{"compound": "tetragonal Rh3BSn", "space_group": "P4/mbm, tetragonal", "method": "HSE06 hybrid DFT", "calculated band gap [eV]": 0.0}
{"compound": "triclinic K2RbBr3", "space_group": "P1, triclinic", "method": "rev-vdW-DF2", "calculated band gap [eV]": 3.9}